Calculated properties

Q: What does PET-OMAD-S (machine-learned potential) give for the V_Se[0] defect in hexagonal TaMoS2Se2 (P-6m2, no. 187) (24-atom host supercell, chemical potentials taken from the elemental phases) (remark: doubtful: it includes the strain energy of another functional's geometry)?
A: The defect formation enthalpy ΔH_f is 3.28 eV.

Q: What does SevenNet-0 (machine-learned potential) give for D019 NbCo3?
A: The atomic volume is 12.1 Å^3/atom.

Task: estimate the DFT-r2SCAN result for O substituting for C (site 2 of 3) in Ti8C5 (R-3m) (1 in 10).
Answer: ΔE_sub -3.99 eV

Q: What does rev-vdW-DF2 give for rhombohedral GeSb2Se2Te2 (R3m, no. 160)?
A: The atomic volume is 28.5 Å^3/atom.

Q: What does WC give for monoclinic Ta3Si2Ge4 (C2, no. 5)?
A: The near-Fermi-level density of states (DOS, window half-width ≈ 0.4 eV) is 0.312 states/eV per atom.

Task: estimate the PBE+D3(BJ) result for the V_Al[0] defect (site 3 of 8) in rhombohedral Al8P3As5 (R3m, no. 160) (48-atom host supercell, chemical potentials taken from the elemental phases) (remark: doubtful: it includes the strain energy of another functional's geometry).
Answer: defect formation enthalpy ΔH_f 5.09 eV

Task: estimate the PBEsol+D3(BJ) result for the (100) surface of orthorhombic cadmium antimonide (Pbca, no. 61) (12.8 Å thick).
Answer: valence band maximum below the vacuum level 4.63 eV

As measured, In2O3 (Ia-3) has an ionisation energy of 8.15 eV.
Task: estimate the HSE06@PBE result for the (0001) surface of rhombohedral indium oxide (7.2 Å thick).
Answer: valence band maximum below the vacuum level 7.73 eV